1. WGeAs (C2/m), (20-1) surface: RPBE RPBE adsorption energy of H -0.25 eV
2. Mg8Tl(301) (No. 139): RPBE RPBE adsorption energy of H -0.08 eV
3. PbTb5Te4 (I4/m): RPBE RPBE adsorption energy of H 0.27 eV, RPBE adsorption energy of Cl -1.85 eV, RPBE adsorption energy difference E_ads(H) − E_ads(Cl) 2.12 eV
4. Cu2As(001) (No. 129): RPBE RPBE adsorption energy of H 0.52 eV, E_ads of OH (RPBE) 0.79 eV, RPBE-calculated ΔE_ads(H) − ΔE_ads(OH) -0.27 eV